At the HSE level, Si on Ga's site next to interstitial F in InGaZnO4 in P2/m (Ga and Zn ordered in rows, charge +1, spin 1/2, about C1 symmetry, nucleus: In with 6 O at 2.15 to 2.25 Å, 4.93 Å from the atom with the most spin) (remark: a lower, rearranged state exists; the isotropic part lacks core polarization) shows a smallest-magnitude principal value of the ¹¹⁵In hyperfine tensor of -9.85 MHz, an indium-115 hyperfine tensor eigenvalue with the second-largest absolute value of -9.96 MHz and a principal ¹¹⁵In hyperfine coupling constant of largest magnitude of -10.5 MHz.